Computed values

CoFeB$_{2}$ (P2$_{1}$/m, #11), biaxially strained by +2.4% in the (010) plane by PET-OMat-S (machine-learned potential) => atomic volume 8.1 Å3/atom